Calculated properties

Task: estimate the r²SCAN result for an O atom (bonded to 2 Ga and 2 Zn; to 1 In, 2 Ga and 2 Zn without the defect; 3.87 Å from the defect) at an O vacancy (charge 0; the missing O was bonded to 3 In; nearest metals In at 1.8 Å, In at 2.3 Å, In at 2.3 Å, Ga at 3.6 Å and Zn at 3.6 Å) in amorphous InGaZnO4 of low density (5.53 g/cm³) (remark: not checked against measurements; a learned potential made the glass; with the core hole its sign may differ).
Answer: initial-state chemical shift of the O 1s binding energy from its mean in the defect-free film -0.21 eV and change in the atom's initial-state O 1s binding energy on introducing the defect -0.34 eV